First-principles data

DFT (PBEsol) predicts that a (100) slab of InAg2Mg2 (film thickness ~8 Å, plane indexed on the ordered lattice, Au replacing the outermost Ag atoms) has a work function φ of 4.00 eV.

DFT (PBEsol) predicts that the Cu8Pt2Rh (100) surface in No. 12 (12.7 Å thick) has a work function φ of 5.19 eV.